| compound | symmetry | method | remark | energy of mixing from Si and Ge in the P63/mmc structure [meV/atom] |
|---|---|---|---|---|
| Si3Ge5 | No. 8 | TM | doubtful: it includes the strain energy of another functional's geometry | 12.73 |